Computed values

| Crystal | Symmetry | Case | Theory | Mean density of states in a window of roughly ±0.2 eV centred on E_F [states/eV per atom] |
|---|---|---|---|---|
| Cu3Ge (tricopper germanide) | P63/mmc | (0001) facet, d_slab = 12.5 Å | HSE12s | 0.239 |